{"formula": "InMe3 adsorbed on bare Cu2O(111)", "case": "coverage 0.81 per nm², intact", "xc": "RPBE-D3//r2SCAN+rVV10", "remark": "not checked against measurements; partly dissociated, with a bond stretched by over 18%; the surface is metastable, as it has a lower form", "energy of adsorption, negative when adsorption is favorable [eV]": -2.13}
{"formula": "gas-phase reaction GeHBr3 → GeHBr2 + Br", "xc": "CCSD(T)//PBE0-D3(BJ)", "bond dissociation enthalpy, ΔH_298 [kJ mol⁻¹]": 321.9}